Calculated properties

Task: estimate the HSE06 result for the In–Ta complex (In_Hf–Ta_Hf) in m-hafnium oxide (charge +1, spin 1/2, about C1 symmetry, nucleus: Ta with 7 O at 1.93 to 2.25 Å, part of the defect, 3.71 Å from the atom with the most spin) (remark: transition-metal guests' couplings missed their lab check; the PAW potential made test molecules' isotropic parts too large; the isotropic part lacks core polarization; in a test radical the isotropic part was over 25% off the all-electron value).
Answer: Fermi contact term of the ¹⁸¹Ta hyperfine coupling -2.25 MHz

Q: What does PBEsol on HSE06 geometries give for substitutional Ta on the Zr site in baddeleyite (zirconia) (charge 0, spin 1/2, about C1 symmetry, nucleus: Ta with 7 O at 2.01 to 2.23 Å, part of the defect and with the most spin) (remark: transition-metal guests' couplings missed their lab check; much of the isotropic part may be the PAW potential's error; the PAW potential made test molecules' isotropic parts too large; the orbital term is left out, and may be large; the isotropic part lacks core polarization)?
A: The Fermi contact term of the ¹⁸¹Ta hyperfine coupling is -221 MHz.

Q: What does DD-PBE0 on HSE06 geometries give for substitutional Ta on the Hf site in HZO (Pc, no. 7) (polar orthorhombic phase, Hf and Zr in alternate (001) planes, charge -1, spin 1, about C1 symmetry, nucleus: Ta with 7 O at 2.11 to 2.30 Å, part of the defect and with the most spin) (remark: transition-metal guests' couplings missed their lab check; much of the isotropic part may be the PAW potential's error; the PAW potential made test molecules' isotropic parts too large; the orbital term is left out, and may be large; the isotropic part lacks core polarization)?
A: The Fermi contact term of the ¹⁸¹Ta hyperfine coupling is -485 MHz.

Task: estimate the DD-PBE0 on HSE06 geometries result for substitutional Ta on the Al site in α-alumina (charge -1, spin 3/2, about C3 symmetry, nucleus: Ta with 6 O at 2.11 to 2.16 Å, part of the defect and with the most spin) (remark: transition-metal guests' couplings missed their lab check; much of the isotropic part may be the PAW potential's error; the PAW potential made test molecules' isotropic parts too large; the orbital term is left out, and may be large; the isotropic part lacks core polarization).
Answer: Fermi contact term of the ¹⁸¹Ta hyperfine coupling -567 MHz